{"compound": "GaF₃(011̄2) at its fivefold site", "system": "top Ga atom (originally bonded to 5 F) carrying 1 Cl (the surface has 1 F fewer), 2.01 nm² cell", "method": "r²SCAN+rVV10", "remark": "a state may be metastable", "q_Bader(Ga) [e]": 2.17, "displacement of the Ga atom away from the surface [angstrom]": 0.14, "shortest Ga-surface bond distance, d_min [angstrom]": 1.86, "no. of Ga-surface bonds left": 5}
{"compound": "fluorinated beta-Ga₂O₃(010), 11.6 F/nm²", "system": "top Ga atom (originally bonded to 3 F and 2 O) carrying 1 THF, 1.37 nm² cell", "method": "r²SCAN+rVV10", "remark": "the surface is metastable, as it has a lower form", "q_Bader(Ga) [e]": 2.11, "Q_Bader(ligands, total) [e]": 0.15, "displacement of the Ga atom away from the surface [angstrom]": 0.16, "shortest Ga-surface bond distance, d_min [angstrom]": 1.89, "no. of Ga-surface bonds left": 5}